DFT results

## In1 O3 Sb1 (Pnma)
GAM results
hole eff. mass (directional harmonic avg.): 3.917 mₑ

## urea phase I (CH4N2O), at a pressure of 4 GPa
r2SCAN+D3(BJ) results
hole eff. mass (directional harmonic avg.): 4.260 mₑ

## MnGeCl4 (C2/m)
rVV10 results
remark: doubtful
hole eff. mass (directional harmonic avg.): 1.405 mₑ

## Cd1 S3 Se1 Zn3 (Cm)
N12 results
hole eff. mass (directional harmonic avg.): 0.466 mₑ

## InAl3S4 (P63mc)
PBEsol+D3(BJ) results
hole eff. mass (directional harmonic avg.): 0.515 mₑ

## Cd1 O6 Se1 Ti1 (P-31c), fixed CdTiTeO6 cell
PBEsol results
hole eff. mass (directional harmonic avg.): 1.788 mₑ

## Pb2 S4 Sn1 Zn1 (Pm), at a pressure of 4 GPa
MS0 results
hole eff. mass (directional harmonic avg.): 0.444 mₑ

## HgZn3S4 (P3m1)
GLLB-SC results
hole eff. mass (directional harmonic avg.): 0.533 mₑ

## Al5GaP5As (Pmm2)
PBEsol results
hole eff. mass (directional harmonic avg.): 0.328 mₑ

## C1 S2 (Pbcn), at a pressure of 6 GPa
rVV10 results
remark: doubtful
hole eff. mass (directional harmonic avg.): 0.556 mₑ

## F1 Sc1 Se1 (Pmmn)
rev-vdW-DF2 results
remark: doubtful
hole eff. mass (directional harmonic avg.): 0.449 mₑ

## Li2 Pb1 Ra1 Se4 (I-42m)
r2SCAN results
hole eff. mass (directional harmonic avg.): 0.843 mₑ

## MgScAlTe4 (I-4)
r2SCAN results
hole eff. mass (directional harmonic avg.): 0.995 mₑ

## Ba2CaTe3 (P-3m1)
vdW-DF-cx results
hole eff. mass (directional harmonic avg.): 0.364 mₑ
isotropic shear modulus μ (Hill approximation): 19.85 GPa
modulus of elasticity (Hill average): 49.74 GPa
single-crystal elastic constant C11: 57.04 GPa
single-crystal elastic constant C12: 16.58 GPa

## C16H4Cl4N4 (P-1), (010) in-plane biaxial strain of +1%
rVV10 results
remark: doubtful
hole eff. mass (directional harmonic avg.): 1.157 mₑ

## Br1 C1 I1 N1 P1 Sr2 (Pm), fixed Ba2CPNIBr cell
r2SCAN results
remark: doubtful
hole eff. mass (directional harmonic avg.): 2.043 mₑ

## cubic perovskite CsCdF3
HSE06 results
remark: doubtful
hole eff. mass (directional harmonic avg.): 1.076 mₑ

## C5H5FAtN (P21/m)
rVV10 results
remark: doubtful
hole eff. mass (directional harmonic avg.): 1.876 mₑ

## Zn2Cd2S2SeTe (Ama2)
LAK results
hole eff. mass (directional harmonic avg.): 0.332 mₑ

## C14H14Cl2HgN2O (P-1)
TASK results
remark: doubtful
hole eff. mass (directional harmonic avg.): 3.555 mₑ

## Sb1 Se2 (C2/m), (001) in-plane biaxial strain of +2%
rVV10 results
hole eff. mass (directional harmonic avg.): 0.189 mₑ
energy difference ΔE with respect to the unstrained lattice: 5.755 meV per atom
mean biaxial stress (tension positive): 1.619 GPa

## Al1 La1 Se3 (R-3c)
MS1 results
hole eff. mass (directional harmonic avg.): 0.355 mₑ

## Cd2CrAl3O8 (R-3m)
r2SCAN results
remark: doubtful
hole eff. mass (directional harmonic avg.): 8.281 mₑ

## Cs1 Na3 S2 (P-4m2)
TASK results
hole eff. mass (directional harmonic avg.): 1.686 mₑ